Computed values

Within r2SCAN ΔSCF on r2SCAN+rVV10 geometries, a surface Hf atom (bonded to 4 O, and to F of the adsorbate; 0.9 Å below the adsorbate-free surface's top heavy atom) beside intact adsorbed BF3 on bare monoclinic HfO2(001) (coverage 0.95 per nm²) (remark: its lab check passed, but had no case like this; the surface is metastable, as it has a lower form; partly dissociated, with a bond stretched by over 18%; at best metastable, as a reacted form is lower; a bond of the surface opens; less sure for a transition metal in a compound) is found to have a ΔEB(Hf 4f7/2) relative to the substrate line of 0.27 eV, an initial-state component of the Hf 4f7/2 binding energy shift with respect to the substrate line of -0.07 eV and a Hf 4f7/2 core-level shift from the substrate line (final-state part only) of 0.34 eV.